DFT results

Within r²SCAN + T-matrix and Boltzmann transport, Ce on Ga's site in β-Ga2O3 in C2/m (octahedral Ga site, charge +1, no free-carrier scattering, 1e20 defects/cm³, axes b < c < a) (remark: this method missed its lab check on dopants that give free carriers; the defect's scattering is probably a little low) is found to have a lattice thermal conductivity at 300 K (along a) of 10.1 W/(m K), a lattice thermal conductivity at 300 K (along b) of 16.4 W/(m K) and a lattice thermal conductivity at 300 K (perpendicular to a and b) of 12.7 W/(m K).
Within r²SCAN, an O atom (bonded to 1 Ga and 2 Zn; 3.36 Å from the defect) at an O vacancy (charge +2; the missing O was bonded to 3 Zn; nearest metals Zn at 2.1 Å, Zn at 2.7 Å, Zn at 2.7 Å, Ga at 3.2 Å and Zn at 3.3 Å) in amorphous Ga-Zn oxide (Ga:Zn = 1:2) (remark: such values missed their lab check; a learned potential made the glass; includes a lasting rearrangement of the glass) is found to have a quadrupole coupling C_Q of ¹⁷O of 6.18 MHz and a field-gradient asymmetry η of 0.76.